Simulation summary

- amorphous In-Zn oxide (In:Zn = 1:1), O atom (bonded to 2 In and 2 Zn; 2.86 Å from the defect) at an O vacancy holding two H (charge +2; as one H on metal and a hydroxyl; the missing O was bonded to 3 In and 1 Zn; nearest metals Zn at 1.8 Å, In at 2.2 Å, In at 2.3 Å, In at 2.8 Å and In at 3.0 Å): r2SCAN (remark: such values missed their lab check; a learned potential made the glass) C_Q(¹⁷O) 1.68 MHz, EFG tensor asymmetry 0.85
- cobalt (Co) in #225, free-standing (111) slab, 4 nm thick,, 20-layer slab: r²SCAN on rescaled PBEsol geometries (remark: a lower magnetic state may have been missed) DOS at EF 0.623 states/(eV atom)
- Ti(OiPr)4 adsorbed on chlorinated rutile TiO2(110), with 2.6 terminal Cl and 2.6 bridging Cl per nm², molecularly adsorbed at 0.44 per nm²: r²SCAN+rVV10 (remark: partly dissociated, with a bond stretched by over 18%; a bond of the surface opens) shortest Ti(adsorbate)-Cl(surface) bond length 2.67 Å, shortest O(adsorbate)-Ti(surface) bond length 1.90 Å, largest change in d(Ti–O) from the free to the adsorbed molecule 0.445 Å, largest change in d(C–O) from the free to the adsorbed molecule 0.080 Å, largest change in d(C–H) from the free to the adsorbed molecule -0.021 Å
- a-In–Ga–Zn–O with cation ratio In:Ga:Zn = 3:1:2, In atom (bonded to 6 O; 3.85 Å from the defect) at an O vacancy with one H 2.0 Å away (charge -1; as H on metal; the missing O was bonded to 3 In; the metals nearest to the vacant site are In at 1.7 Å, In at 1.7 Å, In at 2.2 Å, Ga at 3.6 Å and Ga at 3.6 Å): r2SCAN (remark: such values missed their lab check, which had only other elements; a learned potential made the glass; metals trap two of the electrons, and in HSE06 such forms are almost never as stable as charge +1) ¹¹⁵In NQCC (C_Q) 195 MHz, EFG tensor asymmetry 0.81
- tungsten disulfide (WS₂) in #194, polytype 2H, tensile axis [21̄1̄0], other σij = 0: optB88-vdW (remark: not checked against measurements; the structure may change to another form before the highest stress) critical engineering strain εc at peak tensile stress 22.5 %
- MoN in Pnma, Mg migration by the vacancy mechanism, on Mo's site, paired with a vacancy of Mo, axes b < c < a: optB86b-vdW on r²SCAN geometries (remark: not checked against measurements; the perfect host can distort, which makes this less sure; a structure wasn't relaxed in its final electronic state; activation energies built on it missed their lab check) Em along [010] 3.08 eV, upper limit of the migration energy within the (100) plane 3.22 eV, upper-bound activation energy for migration in three dimensions 3.65 eV, highest saddle-point energy for solute jumps, relative to the most stable solute–vacancy pair 1.52 eV
- amorphous GaZnO_x (Ga/Zn = 2/1), Zn atom (bonded to 4 O; 2.99 Å from the defect) at interstitial H (charge +1; as a hydroxyl; nearest metals Ga at 2.3 Å, Zn at 2.4 Å, Ga at 2.5 Å, Ga at 2.5 Å and Zn at 2.6 Å): LAK on r²SCAN geometries (remark: such values missed their lab check; a learned potential made the glass) C_Q(⁶⁷Zn) -29.7 MHz
- amorphous InGaO_x (In/Ga = 1/2), O atom (bonded to 4 Ga; 2.68 Å from the defect) at interstitial H (charge -1; as H on metal; nearest metals Ga at 1.6 Å, Ga at 1.8 Å, Ga at 2.9 Å, Ga at 3.1 Å and In at 3.2 Å): HSE06 on r²SCAN geometries (remark: such values missed their lab check; a learned potential made the glass; usually not the lowest form at this charge; includes a lasting rearrangement of the glass) C_Q(¹⁷O) -2.61 MHz